First-principles data

We ran r2SCAN meta-GGA on Cr on Al's site in α-Al2O3 (R-3c) (net spin 3 μB at charge 0 and 4 μB at charge -1) (remark: from an extrapolated curve; such barriers missed their lab check, and real ones can be far lower) and found that its E_b,n (classical, CC diagram, q = 0 before capture) is 0.00 eV.
We ran DD-r2SCAN on a Se atom occupying a N lattice site (Se_N) in beta-trisilicon tetranitride (P63/m) (on the N site with 3 Si neighbours at a mean 1.73 Å, net spin 0 μB at charge +1 and 1 μB at charge 0, in a metastable form at charge +1) (remark: one charge is never the lowest (negative U); one vibration describes it poorly; from an extrapolated curve; such barriers missed their lab check, and real ones can be far lower) and found that its E_b,n (classical, CC diagram, q = +1 before capture) is 0.02 eV, its Marcus barrier height for electron trapping at the defect with charge +1 is 0.00 eV and its ΔE_b for h⁺ capture (Marcus), initial charge state 0 is 0.44 eV.
When a Ta interstitial defect (Ta_i) in monoclinic hafnium(IV) oxide (P21/c) (net spin 1 μB at charge +2 and 0 μB at charge +1) is calculated with r2SCAN meta-GGA (remark: such barriers missed their lab check, and real ones can be far lower), the E_b,n (classical, CC diagram, q = +2 before capture) is 0.14 eV and the Marcus barrier height for electron trapping at the defect with charge +2 is 0.10 eV.
When a vacant Ga site (Vac_Ga) in indium gallium zinc oxide (P2/m) (with its cations ordered, net spin 0 μB at charge -1 and 1 μB at charge -2, in a metastable form at charge -1) is calculated with r2SCAN meta-GGA (remark: one charge is never the lowest (negative U); the same atoms are lower as another defect; a lower electronic state was found; less sure for a partly filled level; from an extrapolated curve; such barriers missed their lab check, and real ones can be far lower), the classical h⁺ capture barrier (CCD curve crossing, q_initial = -2) is 0.01 eV.
When a N interstitial defect (N_i) in alpha-quartz silicon(IV) oxide (net spin 0 μB at charge -1 and 1 μB at charge -2, in a metastable form at charge -1) is calculated with r2SCAN meta-GGA (remark: a lower electronic state was found; one charge is never the lowest (negative U); one vibration describes it poorly; from an extrapolated curve; such barriers missed their lab check, and real ones can be far lower), the E_b,n (classical, CC diagram, q = -1 before capture) is 0.48 eV, the Marcus barrier height for electron trapping at the defect with charge -1 is 0.37 eV, the classical h⁺ capture barrier (CCD curve crossing, q_initial = -2) is 2.29 eV and the ΔE_b for h⁺ capture (Marcus), initial charge state -2 is 0.17 eV.
We ran DD-r2SCAN on an As–C defect pair (As_Si–C_Si) in elemental silicon (net spin 1 μB at charge 0 and 0 μB at charge -1) (remark: the pair isn't bound at some charges; from an extrapolated curve; such barriers missed their lab check, and real ones can be far lower) and found that its classical h⁺ capture barrier (CCD curve crossing, q_initial = -1) is 1.82 eV.
When a B atom occupying a Si lattice site (B_Si) in 4H-carborundum (P63mc) (on the hexagonal site of Si, net spin 1 μB at charge 0 and 0 μB at charge -1) is calculated with HSE06 hybrid DFT (remark: the carrier changes its orbital on the way; such barriers missed their lab check, and real ones can be far lower), the E_b,n (classical, CC diagram, q = 0 before capture) is 1.40 eV.
We ran HISS on a Na atom occupying a Ga lattice site (Na_Ga) in gallium mononitride (net spin 2 μB at charge 0 and 1 μB at charge -1) (remark: from an extrapolated curve; such barriers missed their lab check, and real ones can be far lower) and found that its E_b,n (classical, CC diagram, q = 0 before capture) is 1.35 eV and its classical h⁺ capture barrier (CCD curve crossing, q_initial = -1) is 0.14 eV.
When a W atom occupying a Ga lattice site (W_Ga) in monoclinic gallium sesquioxide (on the Ga site with 6 O neighbours at a mean 2.00 Å, net spin 2 μB at charge +1 and 3 μB at charge 0) is calculated with r2SCAN meta-GGA (remark: one charge would lose its carrier to a band; from an extrapolated curve; such barriers missed their lab check, and real ones can be far lower), the E_b,n (classical, CC diagram, q = +1 before capture) is 0.31 eV and the Marcus barrier height for electron trapping at the defect with charge +1 is 0.31 eV.